| Compound | Symmetry | Theory | Remark | Energy of mixing from InGa3NAs3 and InAl3NAs3 in the Pmm2 structure [meV/atom] |
|---|---|---|---|---|
| In2Al3Ga3N2As6 | C2 | PBE+D3(BJ) | doubtful: it includes the strain energy of another functional's geometry | 1.436 |